First-principles data

reconstructed clean C54-TiSi2(001) after adsorption of 7.7 N per nm² (1.57 nm^2 surface supercell) was studied in r2SCAN+rVV10 (remark: a rebuilt layer, which a real surface needn't reach; from a provisional projection), where its mean ICOHP of the intact back bonds to Si, Ti before the modification (surface Si bonded to 1 N of the added atoms) equals -2.72 eV and its mean ICOHP of the intact back bonds to Si, Ti after the modification (surface Si bonded to 1 N of the added atoms) equals -2.23 eV.